crystal	space group	theory	calculated band gap [eV]	experiment
LuAlO<sub>3</sub> (LuAP)	Pnma, no. 62	HSE06	7.7	-
Sr<sub>10</sub>Ni<sub>5</sub>O<sub>19</sub>	Immm, no. 71	r2SCAN	0.0	-
GeS2	Pm	HSE06	0.7	GeS2 (amorphous): optical gap = 3.07 eV (298 K, Tauc gap)
SrSiF<sub>6</sub> (strontium hexafluorosilicate)	R-3, no. 148	G0W0 with spin-orbit coupling	12.9	-